Relaxed structures from a DFT study of these cases:
- C on O's site with added F near the interface of amorphous Al2O3 on amorphous InGaZnO4
- C on O's site near the interface of amorphous Al2O3 on amorphous InGaZnO4

They can include metastable forms and reference structures, such as a clean host or a free molecule. Learned potentials proposed many of the starting structures, and made any amorphous part.

A periodic cell (Al52CFGa20In20O157Zn20, charge +5), relaxed in r2SCAN:
271
Lattice="11 0 0 0 11 0 0 0 25.6374" pbc="T T T"
Ga 8.338 3.676 0.279
O 7.577 9.444 0.29
O 0.286 9.885 0.283
In 2.632 3.886 0.514
Zn 6.925 0.233 0.574
Zn 3.555 0.498 0.623
O 5.693 7.179 0.671
Ga 5.81 5.299 0.992
O 9.055 5.207 1.147
In 10.988 6.092 1.116
In 3.573 7.428 1.097
In 9.431 9.032 1.057
O 5.932 3.195 1.164
O 1.413 7.671 1.173
O 3.959 5.25 1.509
O 9.122 2.538 1.564
Zn 0.021 2.868 1.632
O 3.351 9.838 1.639
O 3.172 2.141 1.694
O 0.493 0.952 1.798
Zn 1.484 9.6 1.843
O 0.972 4.429 2.25
O 5.907 0.273 2.342
Ga 5.773 2.092 2.554
O 9.748 7.476 2.56
O 8.916 10.474 2.584
O 6.503 5.541 2.799
Zn 8.555 5.783 2.952
Ga 10.454 0.291 3.132
O 4.293 7.651 3.084
Zn 8.822 2.856 3.383
In 4.376 9.801 3.424
Ga 2.898 2.008 3.474
Zn 4.758 4.732 3.487
O 0.508 9.728 3.565
O 7.156 2.116 3.865
O 4.635 2.741 3.91
O 1.198 6.722 3.878
Ga 1.419 4.866 3.995
Ga 10.857 7.959 3.967
In 7.424 10.901 4.018
In 6.159 7.269 4.11
O 3.172 0.398 4.383
O 9.406 4.383 4.369
O 6.156 9.313 4.353
O 1.676 2.881 4.511
Zn 3.031 7.119 4.457
O 10.019 1.383 4.565
O 3.23 5.114 4.611
O 8.03 6.887 4.977
Zn 1.667 10.227 5.088
O 3.049 8.917 5.244
Ga 6.007 2.582 5.407
Zn 10.748 3.135 5.415
O 6.183 4.448 5.394
O 6.111 0.707 5.7
O 10.712 8.091 5.791
O 8.489 10.117 5.827
O 0.844 4.767 5.911
In 8.183 5.015 5.94
O 5.008 7.021 5.864
Zn 4.165 0.512 6.07
In 2.71 3.793 6.303
In 9.863 0.515 6.634
F 7.641 2.817 6.585
O 4.456 2.455 6.735
Zn 0.444 6.46 6.675
In 8.816 8.08 6.659
O 0.763 10.682 6.707
Zn 5.26 5.395 6.777
In 3.855 8.19 7.049
O 10.116 2.55 7.213
In 6.791 10.389 7.188
O 9.525 6.053 7.293
O 4.618 10.193 7.447
O 3.651 5.118 7.745
O 1.792 7.616 7.672
O 2.102 2.407 7.846
Ga 0.85 9.234 7.798
O 7.189 8.498 7.926
O 7.019 5.369 8.02
O 8.327 0.44 8.269
Ga 3.818 2.254 8.498
O 10.181 8.913 8.529
In 8.249 2.502 8.581
In 0.381 3.002 8.897
C 6.445 4.841 9.091
Zn 9.095 5.576 9.083
O 4.382 8.108 9.126
O 2.178 9.74 9.207
O 6.51 3.577 9.256
Ga 4.206 9.985 9.353
O 10.914 1.035 9.523
Ga 3.246 4.985 9.524
O 4.267 0.848 9.567
O 9.468 3.798 9.678
O 1.419 4.599 9.679
Zn 2.115 7.709 9.712
In 6.427 7.885 9.787
O 5.864 5.629 9.896
Zn 1.608 0.314 10.036
O 3.968 3.353 9.981
O 8.442 7.029 10.231
Ga 10.027 8.059 10.166
In 9.324 0.173 10.476
Zn 6.016 1.032 10.53
O 5.858 10.002 10.456
O 7.83 1.625 10.621
O 0.471 7.083 10.594
O 3.117 6.366 10.773
O 9.745 9.417 11.389
O 2.012 1.444 11.473
Ga 3.452 2.571 11.593
In 1.155 5.302 11.678
In 9.041 2.977 11.785
O 3.451 9.243 11.808
Ga 4.115 7.399 11.954
Zn 7.945 6.457 12.093
O 5.963 7.552 12.07
O 4.927 1.474 12.224
O 10.881 3.695 12.254
Zn 4.976 10.337 12.346
O 2.909 4.079 12.443
O 8.03 4.657 12.414
O 10.008 1.042 12.511
Ga 0.844 1.254 12.909
Ga 9.846 9.051 13.234
O 8.343 7.917 13.282
Ga 2.27 9.059 13.304
O 3.217 7.242 13.504
O 0.536 8.274 13.455
O 7.716 2.242 13.643
Ga 5.872 2.15 13.679
O 0.591 5.604 13.677
Ga 6.624 8.324 13.799
O 1.555 10.768 13.76
O 5.785 3.958 13.931
Zn 3.908 4.554 13.925
O 6.134 10.134 13.908
Al 0.016 3.989 14.092
Al 7.677 4.159 14.073
O 0.902 2.449 14.258
Al 0.587 6.993 14.706
O 9.551 10.054 14.71
In 9.226 1.138 14.804
O 9.361 3.761 14.809
O 7.445 5.676 15.008
O 3.121 9.245 15.014
O 5.674 7.615 15.242
O 5.24 1.47 15.286
Al 3.61 7.525 15.366
O 4.084 5.732 15.462
Al 1.961 10.478 15.555
Al 6.086 10.918 15.567
O 3.073 3.46 15.686
O 10.167 7.275 15.679
O 1.935 6.801 15.769
Al 5.815 5.744 15.851
Al 1.338 2.491 16.034
O 0.637 4.248 15.99
O 7.698 0.374 16.126
Al 2.357 5.08 16.147
Al 8.585 6.553 16.124
O 2.277 1.03 16.23
Al 9.845 9.029 16.244
O 8.137 8.326 16.322
O 0.554 9.665 16.308
O 10.503 1.882 16.411
Al 4.568 2.777 16.404
Al 9.761 3.561 16.677
O 5.758 4.104 16.712
O 5.491 9.768 16.739
Al 6.497 8.269 16.948
O 8.05 2.788 17.22
O 8.892 5.127 17.163
O 6.671 6.427 17.348
O 3.926 7.694 17.3
Al 7.263 4.298 17.634
Al 7.834 1.127 17.742
O 2.764 10.213 17.668
O 4.278 1.977 17.909
O 2.49 5.202 17.884
Al 4.199 9.334 17.874
O 1.515 2.588 17.994
Al 1.046 9.604 18.018
Al 2.631 1.071 18.118
Al 2.721 6.883 18.362
O 10.137 9.103 18.354
O 10.296 3.502 18.481
O 6.437 0.524 18.629
Al 10.859 1.779 18.644
O 1.363 7.974 18.554
O 9.297 0.783 18.673
Al 1.135 4.286 18.691
O 6.711 8.524 18.711
O 0.86 0.203 18.787
O 0.104 5.743 18.848
Al 9.44 5.059 19.204
Al 7.193 6.809 19.155
Al 10.699 7.437 19.229
O 7.462 4.761 19.322
O 8.939 6.862 19.274
Al 5.103 1.537 19.47
O 4.542 9.357 19.65
Al 9.468 10.275 19.584
Al 6.366 9.985 19.811
O 3.33 0.914 19.865
O 3.445 6.74 19.961
O 0.444 1.909 20.414
O 5.991 2.82 20.439
O 1.871 4.226 20.362
O 5.946 6.403 20.356
O 8 10.169 20.483
Al 0.975 0.183 20.68
Al 6.154 4.635 20.796
Al 4.835 7.771 20.759
O 2.084 9.759 20.838
O 5.565 0.377 20.882
O 9.776 4.73 20.922
Al 3.754 10.504 20.933
O 0.113 7.483 20.963
O 10.458 10.317 21.01
Al 2.944 5.468 21.077
Al 1.287 2.97 21.487
O 6.196 8.798 21.467
O 4.381 4.583 21.657
Al 6.611 1.679 21.803
Al 0.049 5.796 21.795
Al 1.676 8.165 21.757
O 3.607 8.204 22.035
Al 7.612 9.615 22.12
O 8.288 2.341 22.237
O 1.803 6.268 22.164
O 7.216 4.851 22.291
Al 8.911 4.182 22.382
O 0.982 0.473 22.495
O 2.684 2.457 22.532
O 0.394 3.934 22.633
O 3.861 10.924 22.745
Al 10.618 10.219 22.826
Al 4.145 3.37 22.925
O 7.015 0.103 23.004
O 9.079 9.07 22.978
O 5.618 2.399 23.123
O 9.799 5.929 23.094
Al 2.454 0.831 23.288
O 0.785 8.854 23.275
Al 6.621 5.76 23.688
O 5.057 6.428 23.674
Al 4.156 7.89 23.655
Al 5.357 10.815 23.698
Al 8.723 1.679 23.838
Al 9.299 7.457 23.754
O 10.024 0.5 24.191
O 9.348 3.505 24.227
O 7.608 7.163 24.219
Al 0.138 3.886 24.335
O 5.365 9.124 24.261
O 4.1 3.483 24.711
O 2.845 8.012 24.81
O 2.141 0.487 24.953
Al 5.742 2.619 24.996
Al 1.063 8.384 25.006
O 6.76 4.603 25.085
O 5.203 0.793 25.209
O 7.52 1.923 25.152
O 1.073 5.082 25.238
O 10.298 7.63 25.235
Al 6.558 8.212 25.199
O 0.627 2.542 25.38
Al 0.446 0.708 25.505

A periodic cell (Al52CFGa20In20O157Zn20, charge +5), relaxed in HSE06:
271
Lattice="11 0 0 0 11 0 0 0 25.6374" pbc="T T T"
Ga 8.344 3.688 0.262
O 7.575 9.43 0.276
O 0.263 9.874 0.264
In 2.647 3.899 0.502
Zn 6.908 0.217 0.557
Zn 3.537 0.519 0.615
O 5.678 7.191 0.645
Ga 5.803 5.317 0.978
In 9.42 9.02 1.041
O 9.063 5.22 1.122
In 10.991 6.088 1.094
In 3.569 7.439 1.079
O 5.913 3.198 1.152
O 1.411 7.667 1.15
O 3.955 5.266 1.484
O 9.12 2.574 1.561
Zn 0.031 2.864 1.6
O 3.335 9.857 1.638
O 3.12 2.161 1.686
O 0.458 0.937 1.767
Zn 1.468 9.608 1.818
O 5.909 0.286 2.328
O 0.951 4.44 2.252
Ga 5.797 2.099 2.545
O 9.748 7.481 2.541
O 8.902 10.46 2.578
O 6.491 5.572 2.782
Zn 8.546 5.789 2.921
Ga 10.435 0.284 3.112
O 4.281 7.663 3.061
Zn 8.829 2.85 3.388
In 4.348 9.806 3.413
Ga 2.905 2.025 3.473
Zn 4.755 4.733 3.476
O 0.5 9.733 3.549
O 7.16 2.112 3.859
O 4.645 2.743 3.885
O 1.195 6.73 3.879
Ga 10.854 7.964 3.944
Ga 1.419 4.876 3.987
In 7.405 10.893 3.995
In 6.132 7.285 4.105
O 6.127 9.324 4.316
O 3.166 0.41 4.372
O 9.385 4.393 4.37
Zn 3.029 7.125 4.442
O 10.028 1.387 4.545
O 1.685 2.896 4.512
O 3.225 5.112 4.6
O 7.986 6.906 4.977
Zn 1.652 10.234 5.08
O 3.043 8.933 5.229
Ga 6.014 2.593 5.395
Zn 10.743 3.152 5.42
O 6.171 4.456 5.38
O 6.116 0.723 5.684
O 4.967 7.027 5.846
O 10.674 8.085 5.759
O 8.473 10.118 5.795
O 0.847 4.783 5.904
In 8.158 5.039 5.916
Zn 4.176 0.532 6.048
In 2.699 3.802 6.297
In 9.839 0.518 6.601
F 7.647 2.869 6.595
In 8.797 8.088 6.634
O 4.452 2.467 6.717
Zn 0.424 6.483 6.654
O 0.727 10.673 6.696
Zn 5.242 5.409 6.77
In 3.846 8.22 7.029
O 10.14 2.533 7.214
In 6.799 10.412 7.166
O 9.493 6.061 7.273
O 4.631 10.203 7.42
O 1.791 7.649 7.661
O 3.645 5.088 7.753
Ga 0.851 9.264 7.826
O 2.116 2.428 7.856
O 7.197 8.527 7.912
O 6.974 5.376 8.005
O 8.303 0.484 8.196
Ga 3.839 2.278 8.486
O 10.199 8.906 8.547
In 8.273 2.499 8.581
In 0.389 2.998 8.891
C 6.465 4.859 9.1
Zn 9.102 5.591 9.071
O 4.397 8.128 9.091
O 2.199 9.763 9.209
O 6.566 3.606 9.289
Ga 4.229 10.004 9.317
O 4.311 0.864 9.533
Ga 3.235 4.977 9.533
O 10.942 1.052 9.581
O 9.479 3.806 9.663
O 1.422 4.575 9.712
Zn 2.111 7.715 9.706
In 6.426 7.9 9.756
O 5.911 5.648 9.916
O 3.987 3.358 9.979
Zn 1.652 0.337 10.061
O 8.439 7.045 10.224
Ga 10.027 8.071 10.182
Zn 6.057 1.016 10.535
O 5.843 9.997 10.457
In 9.424 0.222 10.641
O 7.89 1.611 10.633
O 0.468 7.079 10.597
O 3.129 6.381 10.758
O 9.749 9.405 11.434
O 2.068 1.424 11.529
Ga 3.488 2.581 11.596
In 1.161 5.302 11.693
In 9.037 3.027 11.786
O 3.439 9.233 11.85
Ga 4.106 7.4 11.968
Zn 7.875 6.462 12.068
O 5.951 7.562 12.08
O 4.968 1.483 12.223
O 10.859 3.733 12.272
Zn 4.967 10.335 12.349
O 2.942 4.092 12.431
O 8.009 4.666 12.435
O 10.057 1.07 12.573
Ga 0.902 1.245 12.966
O 8.324 7.894 13.296
Ga 2.275 9.044 13.348
Ga 9.839 8.995 13.276
O 3.229 7.234 13.527
O 0.542 8.256 13.487
Ga 5.897 2.143 13.697
O 7.741 2.241 13.66
O 0.643 5.594 13.698
Ga 6.612 8.317 13.813
O 1.567 10.751 13.812
Zn 3.914 4.532 13.947
O 6.125 10.123 13.922
O 5.797 3.943 13.961
Al 0.023 3.996 14.106
Al 7.687 4.16 14.094
O 0.949 2.485 14.261
Al 0.601 6.976 14.734
O 9.546 10.032 14.727
In 9.223 1.113 14.816
O 9.371 3.795 14.82
O 7.441 5.664 15.038
O 3.124 9.225 15.047
O 5.246 1.461 15.294
O 5.681 7.603 15.262
Al 3.616 7.508 15.386
O 4.088 5.72 15.482
Al 1.975 10.456 15.608
Al 6.084 10.908 15.579
O 3.083 3.455 15.704
O 10.164 7.262 15.681
O 1.942 6.79 15.801
Al 5.815 5.729 15.873
Al 1.338 2.492 16.044
O 0.645 4.246 16.016
O 7.693 0.374 16.131
Al 8.584 6.541 16.142
O 2.269 1.029 16.246
Al 2.365 5.069 16.169
Al 9.847 9.011 16.257
O 0.549 9.649 16.33
O 10.496 1.883 16.377
Al 4.574 2.767 16.417
O 8.143 8.308 16.352
Al 9.764 3.557 16.68
O 5.76 4.093 16.735
O 5.495 9.757 16.751
Al 6.495 8.252 16.961
O 8.055 2.786 17.226
O 8.897 5.121 17.183
O 3.93 7.684 17.315
O 6.673 6.412 17.364
Al 7.269 4.295 17.643
Al 7.837 1.127 17.746
O 2.755 10.2 17.655
O 4.275 1.962 17.915
O 2.489 5.194 17.903
Al 4.196 9.325 17.874
O 1.508 2.578 18.003
Al 1.036 9.59 18.038
Al 2.627 1.065 18.124
Al 2.718 6.876 18.368
O 10.139 9.092 18.37
O 10.298 3.493 18.484
O 6.442 0.524 18.634
O 1.361 7.964 18.57
O 9.307 0.777 18.666
Al 10.865 1.776 18.665
Al 1.128 4.281 18.694
O 6.699 8.506 18.721
O 0.862 0.196 18.795
O 0.099 5.734 18.86
Al 9.437 5.053 19.208
Al 7.191 6.795 19.165
Al 10.694 7.426 19.242
O 7.458 4.753 19.331
O 8.936 6.852 19.282
Al 5.101 1.523 19.472
O 4.536 9.355 19.646
Al 9.47 10.273 19.584
Al 6.362 9.976 19.813
O 3.331 0.898 19.862
O 3.452 6.732 19.961
O 0.451 1.901 20.422
O 5.981 2.814 20.441
O 1.871 4.222 20.363
O 5.947 6.394 20.367
O 7.999 10.165 20.474
Al 0.973 0.175 20.686
Al 6.148 4.627 20.8
Al 4.837 7.767 20.754
O 2.077 9.751 20.837
O 5.564 0.371 20.882
O 9.774 4.717 20.924
Al 3.748 10.489 20.931
O 0.106 7.474 20.969
O 10.453 10.316 21.009
Al 2.944 5.464 21.075
Al 1.291 2.97 21.486
O 6.195 8.802 21.454
O 4.375 4.574 21.661
Al 6.607 1.677 21.798
Al 0.05 5.783 21.792
Al 1.67 8.156 21.753
O 3.606 8.209 22.024
Al 7.609 9.617 22.11
O 8.277 2.343 22.231
O 1.803 6.268 22.153
O 7.207 4.845 22.294
Al 8.9 4.185 22.381
O 0.976 0.462 22.494
O 2.679 2.446 22.531
O 0.407 3.943 22.627
O 3.854 10.923 22.737
Al 10.61 10.211 22.821
Al 4.142 3.353 22.918
O 7.016 0.105 22.994
O 9.072 9.065 22.966
O 5.609 2.38 23.12
O 9.794 5.923 23.083
Al 2.445 0.82 23.282
O 0.775 8.845 23.267
Al 4.155 7.906 23.644
Al 6.617 5.765 23.683
O 5.064 6.452 23.662
Al 9.3 7.453 23.74
Al 5.354 10.832 23.679
Al 8.711 1.679 23.827
O 10.007 0.494 24.172
O 9.344 3.505 24.209
O 7.609 7.164 24.203
O 5.367 9.139 24.241
Al 0.137 3.873 24.322
O 4.101 3.481 24.699
O 2.845 8.02 24.801
O 2.126 0.475 24.942
Al 5.739 2.614 24.993
Al 1.056 8.382 24.995
O 7.516 1.93 25.144
O 6.759 4.617 25.087
O 5.196 0.793 25.199
O 1.074 5.051 25.242
O 10.296 7.623 25.221
Al 6.552 8.211 25.172
O 0.606 2.523 25.352
Al 0.427 0.699 25.482

A periodic cell (Al52Ga20In20O158Zn20), relaxed in r2SCAN:
270
Lattice="11 0 0 0 11 0 0 0 25.6374" pbc="T T T"
O 7.587 9.437 0.211
O 0.299 9.878 0.21
Ga 8.315 3.726 0.298
In 2.581 3.875 0.482
Zn 6.982 0.222 0.669
Zn 3.568 0.529 0.659
O 5.71 7.149 0.667
Ga 5.721 5.258 1.05
In 9.424 9.043 1.036
In 3.554 7.417 1.081
O 1.39 7.679 1.119
O 5.874 3.178 1.166
O 8.978 5.269 1.173
In 10.947 6.1 1.156
O 3.861 5.298 1.324
O 9.067 2.607 1.593
Zn 10.979 2.856 1.634
O 3.323 9.838 1.611
O 0.403 0.936 1.712
O 3.071 2.15 1.697
Zn 1.456 9.602 1.818
O 0.92 4.429 2.219
O 5.869 0.289 2.336
O 8.793 10.55 2.439
O 9.711 7.504 2.533
Ga 5.777 2.095 2.584
O 6.411 5.487 2.842
Ga 10.351 0.283 3.056
Zn 8.503 5.787 3.062
O 4.242 7.638 3.061
Zn 8.765 2.878 3.447
In 4.282 9.783 3.444
Ga 2.852 2.04 3.501
O 0.441 9.747 3.501
O 1.186 6.745 3.733
O 7.109 2.092 3.94
O 4.605 2.696 3.896
Zn 4.926 4.682 3.875
Ga 10.827 7.956 3.947
Ga 1.413 4.89 3.965
In 7.363 10.889 4.116
In 6.065 7.262 4.178
O 6.103 9.293 4.234
O 3.075 0.388 4.349
O 10.007 1.467 4.41
O 9.311 4.445 4.395
O 1.614 2.944 4.479
Zn 3.006 7.085 4.468
O 3.204 5.106 4.583
O 7.937 6.816 4.964
Zn 1.57 10.169 5.103
O 2.986 8.899 5.192
Zn 10.726 3.256 5.35
Ga 5.864 2.49 5.499
O 6.1 4.34 5.54
O 8.696 10.116 5.52
O 10.623 8.086 5.727
O 6.082 0.656 5.835
O 0.812 4.903 5.856
O 4.875 6.97 5.892
Zn 4.009 0.491 6.096
In 8.135 5.008 6.169
In 2.628 3.903 6.405
In 9.831 0.567 6.457
In 8.67 8.216 6.534
O 4.244 2.443 6.566
O 0.715 10.698 6.709
Zn 0.307 6.524 6.757
O 10.182 2.548 7.042
Zn 5.312 5.423 7.039
In 3.708 8.188 7.088
O 9.463 6.278 7.402
O 4.293 10.225 7.503
O 1.62 7.724 7.677
O 3.549 5.306 7.77
O 7.114 8.803 7.793
In 6.42 10.778 7.829
O 2.129 2.553 7.916
Ga 0.734 9.377 7.958
O 8.406 0.589 8.072
In 7.936 2.733 8.078
O 6.888 5.756 8.067
Ga 3.969 2.207 8.509
O 5.928 1.806 8.601
O 10.013 9.143 8.667
In 0.276 3.038 8.825
Zn 8.706 5.481 9.047
O 4.348 8.145 9.124
In 6.386 7.479 9.243
O 1.9 9.668 9.415
O 9.253 3.697 9.53
Ga 3.958 9.99 9.533
O 3.545 0.799 9.627
O 1.342 4.608 9.644
Ga 3.178 5.034 9.561
O 10.935 1.159 9.676
Zn 1.744 7.707 9.749
O 4.042 3.44 9.945
In 9.272 0.014 9.967
Zn 1.674 0.54 10.08
O 5.788 10.352 10.12
O 8.243 7.011 10.232
Ga 9.775 8.049 10.208
Zn 6.057 1.335 10.51
O 5.268 6.176 10.614
O 0.153 6.996 10.603
O 2.804 6.487 10.742
O 7.961 1.4 10.755
O 9.667 9.495 11.371
Ga 3.464 2.691 11.586
In 9.145 2.821 11.636
In 1.109 5.329 11.636
Ga 4.246 7.5 11.627
O 2.07 1.53 11.679
O 3.514 9.349 11.657
O 5.843 5.522 11.811
O 10.974 3.611 12.138
Zn 7.711 6.329 12.057
O 5.966 8.213 12.106
Zn 5.428 10.138 12.089
O 5.04 1.771 12.166
O 2.951 4.236 12.401
O 8.384 4.592 12.463
O 10.108 1.135 12.86
Ga 0.938 1.282 13.058
Ga 9.882 8.997 13.152
Ga 2.412 9.087 13.204
Zn 4.336 5.171 13.281
O 3.502 7.241 13.332
O 8.428 7.78 13.279
O 0.649 8.254 13.403
Ga 5.89 2.299 13.705
O 0.579 5.541 13.699
O 7.724 2.271 13.774
Ga 6.751 8.395 13.785
O 1.633 10.734 13.801
Al 0.02 3.908 13.899
O 6.311 10.226 13.917
O 5.939 4.131 14.081
Al 7.907 4.104 14.068
O 1.057 2.573 14.351
Al 0.672 6.968 14.658
O 9.594 9.953 14.68
In 9.293 1.093 14.809
O 9.539 3.712 14.873
O 7.649 5.593 15.048
O 3.195 9.177 14.966
Al 3.764 7.468 15.238
O 5.806 7.555 15.193
O 5.308 1.492 15.291
O 4.183 5.675 15.335
Al 2.031 10.41 15.541
Al 6.191 10.949 15.539
Al 5.919 5.49 15.627
O 2.07 6.758 15.653
O 10.286 7.234 15.696
O 3.116 3.387 15.843
Al 1.46 2.5 16.108
Al 2.543 5.05 16.09
Al 8.705 6.508 16.149
O 7.798 0.355 16.165
Al 9.913 8.974 16.162
O 2.308 0.957 16.261
O 0.612 9.621 16.32
Al 4.619 2.732 16.43
O 0.757 4.241 16.386
O 8.231 8.26 16.373
O 10.604 1.835 16.495
Al 9.91 3.544 16.708
O 5.592 9.746 16.69
O 5.808 4.033 16.756
Al 6.531 8.153 16.873
O 9.014 5.103 17.223
O 8.129 2.791 17.251
O 6.763 6.319 17.321
O 4.051 7.673 17.262
Al 7.331 4.321 17.611
O 2.84 10.149 17.687
Al 7.919 1.129 17.754
Al 4.309 9.31 17.825
O 4.354 1.875 17.92
O 2.65 5.224 17.858
Al 1.106 9.556 18.023
Al 2.695 1.004 18.128
O 1.613 2.502 18.081
Al 2.839 6.884 18.319
O 10.227 9.057 18.415
O 10.36 3.455 18.54
Al 1.186 4.294 18.469
O 1.447 7.926 18.54
O 6.524 0.488 18.644
Al 10.937 1.74 18.626
O 9.359 0.751 18.71
O 6.726 8.459 18.667
O 0.919 0.141 18.816
O 0.159 5.726 18.839
Al 7.241 6.754 19.112
Al 9.511 5.017 19.188
Al 10.754 7.406 19.213
O 7.505 4.715 19.332
O 8.984 6.825 19.297
Al 5.163 1.476 19.471
O 4.604 9.33 19.633
Al 9.532 10.236 19.591
Al 6.428 9.933 19.771
O 3.39 0.858 19.889
O 3.511 6.738 19.949
O 1.888 4.228 20.281
O 5.997 6.368 20.34
O 0.476 1.848 20.446
O 6.024 2.776 20.447
O 8.051 10.095 20.471
Al 1.014 0.144 20.698
Al 4.891 7.739 20.74
Al 6.199 4.601 20.763
O 2.122 9.717 20.842
O 5.628 0.324 20.884
O 9.802 4.703 20.926
Al 3.803 10.444 20.939
Al 2.973 5.434 21.004
O 0.155 7.452 20.953
O 10.489 10.289 21.037
Al 1.323 2.988 21.413
O 6.241 8.749 21.466
O 4.405 4.547 21.617
Al 1.711 8.129 21.742
Al 6.63 1.641 21.809
Al 0.093 5.762 21.771
O 3.657 8.208 22.015
O 1.862 6.241 22.128
Al 7.636 9.589 22.114
O 8.3 2.319 22.239
O 7.225 4.826 22.293
Al 8.914 4.17 22.369
O 1.029 0.394 22.525
O 2.707 2.428 22.469
O 0.46 3.933 22.614
Al 10.645 10.185 22.837
O 3.904 10.909 22.752
Al 4.16 3.34 22.894
O 7.036 0.073 23.007
O 9.095 9.044 22.982
O 5.637 2.376 23.118
O 9.836 5.913 23.078
Al 2.494 0.827 23.28
O 0.792 8.792 23.257
O 5.053 6.394 23.637
Al 4.17 7.865 23.64
Al 6.611 5.721 23.696
Al 9.306 7.428 23.748
Al 5.386 10.787 23.729
Al 8.727 1.685 23.854
O 10.029 0.506 24.17
O 9.339 3.521 24.208
O 7.61 7.122 24.197
Al 0.128 3.914 24.308
O 5.38 9.085 24.25
O 4.071 3.421 24.676
O 2.853 8.002 24.777
O 2.172 0.533 24.951
Al 5.735 2.596 25.005
Al 1.062 8.349 24.994
O 6.723 4.574 25.092
O 5.221 0.771 25.22
O 7.525 1.919 25.162
O 1.017 5.117 25.224
O 10.278 7.621 25.226
Al 6.57 8.174 25.199
O 0.611 2.564 25.348
Al 0.459 0.716 25.475
